IrY2Si (Amm2), +2% uniaxial strain along [001], other dimensions held / HISS / D(E) averaged from about 0.2 eV below to about 0.2 eV above E_F: 0.427 states/eV per atom / Fermi velocity averaged over the Fermi surface: 4.090 10⁵ m/s / strain energy: 3.624 meV atom⁻¹ / uniaxial tensile stress (negative in compression): 2.558 GPa
hcp Ru (P63/mmc), +2% uniaxial strain along [1-100], other dimensions held / GFN1-xTB (tight binding) / strain energy: 7.364 meV atom⁻¹ / uniaxial tensile stress (negative in compression): 7.244 GPa